Simulation summary

r²SCAN+rVV10 run on O-vacancy defect near the interface of an amorphous Al2O3 film on amorphous InGa3Zn2O8, 2.3 Å into the amorphous InGa3Zn2O8 from interface 2, total charge 0, reaction: the O vacancy + H2 → 2 H on its cations (remark: one path at one site in one model; not checked against measurements) finished: energy of the final state relative to the neutral site alone and H2 in the gas = -0.14 eV